hexagonal CuAlO2(10-10) on top of tetragonal BaHfN2(001) by r2SCAN+rVV10 with HSE06 band edges → valence band offset Ev(CuAlO2) − Ev(BaHfN2) -2.26 eV, conduction band offset Ec(CuAlO2) − Ec(BaHfN2) -0.898 eV